Simulation summary

* O vacancy with added NH near the interface of SiO2 on relaxed Si0.25Ge0.75(001), in the amorphous SiO2, 0.0 Å away from interface 1: TASK (remark: one site in one model; one charge is only metastable; the passivant doesn't stay bonded at the defect; its rebonding leaves an atom further out short of a bond; the same calculation in HSE06 missed its lab check) E_t − E_v (0/-1), Si0.25Ge0.75 2.51 eV, E_t − E_v (0/-2), Si0.25Ge0.75 1.41 eV